Task: estimate the PBEsol result for cubic ordered Ta0.25Nb0.75 (space group Fm-3m, #225) ((001) biaxial strain, ε = -2%).
Answer: density of states within about 0.2 eV of the Fermi level 1.398 states/eV per atom, mean Fermi velocity 5.408 10⁵ m/s, energy relative to the unstrained cell 12.29 meV/atom and mean in-plane stress, positive in tension -5.418 GPa

Q: What does SCAN give for AuI (space group P42/ncm) (+3% biaxial strain in the (001) plane)?
A: The theoretical smallest direct gap is 2.042 eV.